{"compound": "BaSiN2", "space_group": "Cmce, No. 64", "method": "G0W0@r2SCAN, with spin-orbit coupling where it matters, averaged at 300 K, over all directions", "mean electron mass by G0W0 [mₑ]": 0.931}
{"compound": "monoclinic strontium metaniobate", "method": "G0W0@r2SCAN, with spin-orbit coupling where it matters, averaged at 300 K, over all directions", "mean electron mass by G0W0 [mₑ]": 1.68}
{"compound": "GaSbSe3", "space_group": "Pnma, No. 62", "method": "G0W0@r2SCAN, with spin-orbit coupling where it matters, averaged at 300 K, over all directions", "mean electron mass by G0W0 [mₑ]": 0.526}
{"compound": "BiTiNbO6", "space_group": "Pna2_1, No. 33", "system": "start: r²SCAN, carriers: electrons", "method": "G0W0@r2SCAN, with spin-orbit coupling where it matters, averaged at 300 K, over all directions", "mean electron mass by G0W0 [mₑ]": 2.469}
{"compound": "ordered GeTe0.25Se0.75", "space_group": "R3m, No. 160", "method": "G0W0@r2SCAN, with spin-orbit coupling where it matters, averaged at 300 K, over all directions", "mean electron mass by G0W0 [mₑ]": 0.229}
{"compound": "Ag2HgGeS4", "space_group": "Pna21", "method": "G0W0@r2SCAN, with spin-orbit coupling where it matters, averaged at 300 K, over all directions", "mean electron mass by G0W0 [mₑ]": 0.158}
{"compound": "Ga4SnSb2Se", "space_group": "I-42m", "method": "G0W0@r2SCAN, with spin-orbit coupling where it matters, averaged at 300 K, over all directions", "mean electron mass by G0W0 [mₑ]": 0.048}
{"compound": "Ag2SnTe2S", "space_group": "Cmc2_1, No. 36", "method": "G0W0@r2SCAN, with spin-orbit coupling where it matters, averaged at 300 K, over all directions", "mean electron mass by G0W0 [mₑ]": 0.112}